First-principles data

Calculations on Hf6AuAs2 (P-62m) with r2SCAN yield a density of states at the Fermi level of 0.50 per eV per atom.
With r²SCAN+rVV10, we obtain for P12Sn3Sr14 (#146) an effective mass of electrons in the (001) plane of 2.8 m₀ and an electron effective mass m_e* along the c direction of 1.5 m₀.
Calculations on Pt4Zn (#87) with r2SCAN yield a zinc electric field gradient (V_zz) of 0.74 ×10²¹ V/m², an EFG asymmetry parameter η at the Zn site of 0.00, a Zn NQCC (absolute value) of 2.19 MHz and a max. NQR freq. (Zn) of 0.656 MHz.
With HSE06, we obtain for AuCu2Rh (#139) a theoretical band gap of 0.00 eV.
Calculations on LiRuTeO6 (P42nm) with r2SCAN yield a maximum local spin magnetic moment μ_spin within a sphere of 1.49 μ_B and an energy by which the best altermagnetic configuration is favored over the best non-altermagnetic one of -20 meV per magnetic atom.
With r2SCAN, we obtain for KMnO4 (#62) a potassium electric field gradient (V_zz) of 1.29 ×10²¹ V/m², an EFG asymmetry parameter η at the K site of 0.56, a K NQCC (absolute value) of 1.88 MHz, a max. NQR freq. (K) of 0.990 MHz, a manganese electric field gradient (V_zz) of -0.34 ×10²¹ V/m² and an EFG asymmetry parameter η at the Mn site of 0.05.
Calculations on Y5Ag4Ga (P4/mmm) with r2SCAN yield a volume-normalised absorption cross-section of a small spherical particle in water over 400–700 nm of 26 μm²/μm³ and a volume-normalised absorption cross-section of a small spherical particle in water over 700–1350 nm of 7.6 μm²/μm³.
With r2SCAN, we obtain for Co3PdSb8 (P2/m) a density of states at the Fermi level of 0.26 per eV per atom.
With r2SCAN, we obtain for LaN4Y2Zr (#10) a Zr NQCC (absolute value) of 19.5 MHz and a max. NQR freq. (Zr) of 5.78 MHz.
With r²SCAN+rVV10 shifted to the HSE06 gap, we obtain for Cl10NRb3Re2 (#139) a theoretical absorption onset energy minus bandgap of 0.29 eV, a direct absorption edge (α = 10 μm⁻¹) of 2.87 eV, a direct optical absorption coefficient α at λ = 589 nm of 0.00 per μm and a theoretical maximum power conversion efficiency of a 0.5 μm thick solar cell from direct absorption of 6.9 %.
With r²SCAN shifted to the HSE06 gap, we obtain for O5PbTlV (#15) an index of refraction for 589 nm light polarized perpendicular to the bc-plane of 2.21, a refractive index along the c axis at 589 nm of 2.32 and a n_b(589 nm) of 2.39.
Calculations on α-F4Hf with HSE06 yield a theoretical band gap of 8.28 eV.
With r2SCAN, we obtain for Ag3Ti (#129) a position of the reflectivity dip of 740 nm and a minimum reflectance of the dip of 68 %.
With r²SCAN+rVV10, we obtain for La3MgN (#65) a C44 of 33.2 GPa, a C55 of 31.8 GPa and a C66 of 20.1 GPa.
With r²SCAN shifted to the HSE06 gap, we obtain for Bi2P4O13 (C2/c) a direct absorption edge (α = 1 μm⁻¹) of 6.42 eV, a theoretical absorption onset energy minus bandgap of 0.09 eV, a direct absorption edge (α = 10 μm⁻¹) of 6.52 eV, a direct optical absorption coefficient α at λ = 589 nm of 0.00 per μm and a theoretical maximum power conversion efficiency of a 0.5 μm thick solar cell from direct absorption of 0.0 %.
With r²SCAN+U, we obtain for Cs2LiNpCl6 (Fm-3m) a mean Bader charge on cesium atoms of 0.88 e, a mean Bader charge on lithium atoms of 0.92 e, a mean Bader charge on neptunium atoms of 2.08 e and a mean Bader charge on chlorine atoms of -0.80 e.